First-principles data

rev-vdW-DF2 predicts that MoCl$_4$* + Al* → MoCl$_3$* + AlCl* on Mo(321) (remark: the barrier may be too low, as DFT didn't follow the whole path; a reactant or product has no intact minimum) has a d(Mo–Cl) at the transition state for the bond being cleaved of 2.90 Å, a r(Cl···Al) of the newly forming bond in the transition structure of 2.50 Å, a magnitude of the imaginary vibrational wavenumber at the saddle point, slab kept rigid of 93 cm⁻¹, a net Bader charge of the adsorbate at the transition state of -1.00 e and a zero-point energy correction to the forward activation energy of -0.01 eV.